1. [Au(C3H3O4)(H2O)](aq), linear, singlet, ligand bound by 1 carboxyl O, protonated at carboxyl O; ligand, in any protonation state: malonate: ωB97M-V/SMD//B3LYP-D4 with no outer waters HOMO energy -9.831 eV, LUMO energy (may be a diffuse state) 0.589 eV, continuum solvation energy -118.4 kJ/mol, dipole moment 16.70 D
2. clean (110) surface of GaSb, reaction H2O(g) → OH* + H* (dissociative adsorption; OH goes to the Ga atom and H to the Sb atom) at two bonded surface atoms (bare Ga and bare Sb), 1.58 nm² surface cell: ωB97M-V//r2SCAN+rVV10 (remark: not checked against measurements) adsorption energy before reaction (negative if bound) -0.82 eV, reaction energy (from the separated reactants to the product) 0.01 eV
3. amorphous indium zinc oxide with an atomic In:Zn ratio of 1:1, O atom (bonded to 3 In and 2 Zn; 3.52 Å from the defect) at interstitial H (charge +1; as a hydroxyl; nearest metals Zn at 2.5 Å, Zn at 2.5 Å, Zn at 2.5 Å, In at 2.7 Å and In at 2.8 Å): HSE06 on r2SCAN geometries (remark: such values missed their lab check; a learned potential made the glass; includes a lasting rearrangement of the glass) quadrupole coupling C_Q of ¹⁷O 1.16 MHz
4. galena (PbS) (space group #225), Ge substitutional on S: r2SCAN+rVV10 with HSE06 band edges (remark: spin-orbit coupling matters here, and is left out; a lower state may be missing; this method missed its lab check) transition level above valence band (-1/-2) 0.20 eV, transition level below conduction band (-1/-2) 0.60 eV